When orthorhombic ordered Hf₀.₅Ti₀.₅Si₂ [Amm2] is calculated with PBEsol, the mean atomic volume is 14.9 Å3/atom. When trigonal Hg₃Zn₃SeTe₅ [P3m1] is calculated with PBEsol, the lattice parameter along the a axis is 4.378 Å and the c-axis lattice parameter is 21.76 Å. When a monoclinic ordered Zr₀.₅Ti₀.₅O₂(001) slab [P2₁] (t_film = 15.4 Å) is calculated with PBE, the valence band maximum below the vacuum level is 4.25 eV. We ran PBE on a (001) film of NaCl (about 14 Å thick, with Ag for the outermost Na) and found that its E_vac − E_CBM is 4.03 eV. When a N_O center (1-fold site) in orthorhombic MgV₂O₆ (magnesium metavanadate) [Amm2] (site fraction 1/24) is calculated with r²SCAN+rVV10, the theoretical maximum gap around the Fermi energy is 0.835 eV and the theoretical energy of the lowest unoccupied state relative to the highest occupied state is 0.835 eV. We ran PBEsol on the (100) surface of CeAgSb2 [P4/nmm] (4.4 Å film) and found that its net magnetic moment μ is 0.22 μB/atom. When trigonal HfTi₂N₃ [P-3m1] is calculated with BLYP, the theoretical E_g is 0.00 eV. We ran HSE06@PBE on the (110) surface of SnSiGe2 [I-42d] (10.3 Å film, hydrogen-capped) and found that its E_vac − E_CBM is 3.27 eV. When a Bi_Si center in β-silicon nitride [P6₃/m] (site fraction 1/12) is calculated with mBJ (remark: doubtful), the total magnetization of the cell is 0.500 μ_B and the highest spin magnetic moment among all atomic sites is 0.123 μ_B. When a Cu_Zn center in monoclinic ordered Mg₀.₇₅Zn₀.₂₅O [P2/m] (site fraction 1/4) is calculated with r2SCAN, the total magnetization of the cell is 1 μ_B and the highest spin magnetic moment among all atomic sites is 0.661 μ_B. We ran PBE on an isolated sheet of hexagonal gallium telluride [P6₃/mmc] (layer count 2) and found that its E_vac − E_CBM is 3.81 eV. When a neutral V_N center in cubic ordered Al₀.₇₅In₀.₂₅N [P-43m] (supercell size: 32 atoms) is calculated with PBE (remark: doubtful: the moment doesn't fit the electron count, so bands are partly filled on this k-mesh), the total magnetization of the cell is 0.599 μ_B and the highest spin magnetic moment among all atomic sites is 0.030 μ_B. When the (010) surface of FeB-type YNi [Pnma] (4.1 Å film) is calculated with PBEsol, the E_surf is 1.37 J/m^2. We ran PBEsol on the (001) surface of rock-salt LaP [Fm-3m] (15.1 Å film) (remark: doubtful: it includes the strain energy of another functional's geometry) and found that its E_surf is 0.70 J/m^2. When a monoclinic PtCu₂(001) slab [P2₁/m] (t_film = 12.8 Å) is calculated with WC, the electronic DOS in a window of about ±0.2 eV centered on the Fermi energy is 0.461 states/eV per atom. When Pb substituting for Ga in ThGa2 [P6/mmm] (under -0.75% of biaxial strain in the (0001) plane, 1 in 16) is calculated with r2SCAN (remark: doubtful), the electronic DOS in a window of about ±0.4 eV centered on the Fermi energy is 0.458 states/eV per atom.